Computed values

| formula | space group | system | lab value | functional | remark | result |
|---|---|---|---|---|---|---|
| Al2PAs | R3m | neutral As-on-P antisite (site 4 of 4), 48-atom cell | - | HSE06 | - | calculated maximum bandgap in the neighbourhood of the Fermi energy 1.973 eV; calculated electronic gap between occupied and empty levels 1.973 eV |
| Sc2Zr2N3 | C2/m | (001) surface, 10.9 Å film | - | SevenNet-0 (machine-learned potential) | - | surface energy γ 1.2 J m⁻² |
| La3Pd(100) surface | Pnma | 3.6 Å film | - | PBEsol | - | surface energy γ 1.1 J m⁻² |
| BaCaPb | P4/nmm | (101) surface, 17.8 Å film | - | r²SCAN | - | ionization potential (IP) 3.8 eV |
| Mg2Au9 | C2/m | (001) surface, 18.7 Å film | - | r²SCAN | - | work function φ 4.8 eV |
| CoNi2Zn(10-10) surface | R-3m | 3.6 Å film | - | r²SCAN | - | work function φ 4.7 eV |
| Pt3TeS4Se | - | I-for-S substitution (I_S) (site 1 of 2) in a sheet, 1 in 16 | - | HSE06 | doubtful: it includes the strain energy of another functional's geometry | substitution energy E_sub 1.0 eV |
| Al | Fm-3m | (001) surface, 10.0 Å film | work function 4.41 eV (fcc, (001) face) | LDA | - | work function φ 4.4 eV |
| gamma′-Ni3Al | - | Au-for-Ni substitution (Au_Ni), 1 in 24 | - | r2SCAN+rVV10 | - | substitution energy E_sub 0.5 eV |
| Hf3RhCo2 | P4/mmm | - | - | AM05 | - | average DOS within approximately ±0.4 eV of the Fermi level 0.959 states/eV per atom; spin polarization near the Fermi level -3.79 % |
| Ti3Ru4Al(100) surface | I4/mmm | 8.6 Å film | - | HSE06 | - | work function φ 4.5 eV |
| W2Mo3S9Se | Cm | two-dimensional structure, 2 layers | - | rVV10 | - | cleavage energy 0.5 J m⁻² |
| La2Cl5At | Pm | neutral native At interstitial (At_i), 32-atom cell | - | TASK | - | net magnetic moment of the simulation cell (spin only) 1 μ_B; maximum local spin moment 0.653 μ_B |
| TiAg2Cu3Al4 | Cm | neutral interstitial B atom (B_i), 30-atom cell, from the pure elements | - | PET-OMat-S (machine-learned potential) | - | defect formation enthalpy ΔHf 1.0 eV |
| W2SnS5Te | Cm | - | - | r2SCAN+rVV10 | - | electron effective mass m* 1.27 m_e |
| Y2SiSe(11-20) surface | R-3m | 8.1 Å film | - | HSE06 | - | work function φ 3.8 eV |